DFT results

compound; symmetry; case; functional; remark; result
CoNiCu₄ (010) surface; Cm, no. 8; 7.4 Å thick film; r2SCAN meta-GGA; doubtful; E_surf 1.95 J/m2
Pb₄SnS₂Se₃; R3̄m, no. 166; -; GGA-PBEsol; -; ΔE_f -0.52 eV/atom